DFT results

DFT-PBEsol run on PbLaO2F (P21/m, monoclinic) (remark: doubtful) finished: effective mass of electrons = 0.92 m_e
DFT-PBEsol run on Ba3P2S8 (R-3m) finished: bulk modulus = 42 GPa
r²SCAN+rVV10 run on Hf2CrIn (P4/mmm, tetragonal) finished: DOS within ~0.2 eV of E_F = 0.611 states/eV per atom, average Fermi velocity = 3.401 10⁵ m/s
DFT (r2SCAN) run on BaMg2Cu2 (I4/mmm, tetragonal) finished: ΔH_f = -0.01 eV/atom
DFT-PBEsol run on CoCu2In (P4/mmm) finished: average Fermi velocity = 3.769 10⁵ m/s, G_VRH = 67.72 GPa, E_Hill = 177.7 GPa, elastic constant C11 = 212.8 GPa, elastic constant C12 = 147.4 GPa, elastic constant C13 = 119.0 GPa
DFT (r2SCAN) run on V3WRu2 (P4/mmm, tetragonal) finished: phonon-limited basal-plane resistivity at 300 K = 60.28 μΩ-cm, phonon-limited resistivity along the c axis at 300 K = 63.66 μΩ-cm, dimensionless electron–phonon coupling λ_el-ph = 1.131, electronic MFP λ_e (T = 300 K) = 3.165 nm
hybrid DFT (HSE06) run on NbRuIr (P63/mmc) finished: DOS within ~0.2 eV of E_F = 0.405 states/eV per atom
HISS run on Ti3Se2 (I4/mmm, tetragonal) finished: DOS within ~0.2 eV of E_F = 0.279 states/eV per atom